ordered Sn0.25Ge0.125Si0.625 in Cm; PBEsol; min. Sn–1NN distance 2.553 angstrom; largest Sn–ligand distance in the first coordination shell 2.692 angstrom
Cu2CdSnO4 in C2/m; PBEsol; min. Sn–1NN distance 2.048 angstrom; largest Sn–ligand distance in the first coordination shell 2.127 angstrom
Au2Ag3In5Sn2 in Cm; PBEsol; min. Sn–1NN distance 2.878 angstrom; largest Sn–ligand distance in the first coordination shell 3.512 angstrom
ordered Sn1.5Ge0.5SiN4 in Pm; PBEsol; min. Sn–1NN distance 1.982 angstrom; largest Sn–ligand distance in the first coordination shell 2.085 angstrom
SnSi3CGe3 in Cm; PBE; min. Sn–1NN distance 2.263 angstrom; largest Sn–ligand distance in the first coordination shell 2.263 angstrom
ZrSnHf2Si2O12 in C2; LDA; min. Sn–1NN distance 1.917 angstrom; largest Sn–ligand distance in the first coordination shell 1.917 angstrom
SrSnO2 in P21/m; PBEsol; min. Sn–1NN distance 2.039 angstrom; largest Sn–ligand distance in the first coordination shell 2.258 angstrom
Ag3Zn3Sn2 in Pm, +1% biaxial strain in the (010) plane; r2SCAN (remark: doubtful: the cell may not be fully relaxed); min. Sn–1NN distance 2.915 angstrom; largest Sn–ligand distance in the first coordination shell 3.306 angstrom
In6Sn in C2/m; PBEsol; min. Sn–1NN distance 3.232 angstrom; largest Sn–ligand distance in the first coordination shell 3.435 angstrom